{"compound": "2H-TaS2", "space_group": "P63/mmc, no. 194", "system": "atomically thin sheet, 1L", "method": "PBE+D3(BJ)", "density of states within about 0.2 eV of the Fermi level [states/eV per atom]": 0.743}
{"compound": "MnFeGaAs", "space_group": "P21", "system": "(001) surface, 4.7 Å film", "method": "DFT (PBEsol)", "density of states within about 0.2 eV of the Fermi level [states/eV per atom]": 0.567, "spin polarisation near the Fermi level [%]": -33.08, "largest spin moment on one atom [μB]": 2.810}